Computed values

[r²SCAN+rVV10] CuBS2 (P21/c), (104) surface (remark: perhaps lowered by a distortion): surface energy σ = 0.2 J m-2
[r2SCAN] Zr6ON2 (Pnnm), (012) surface: surface energy σ = 2.2 J m-2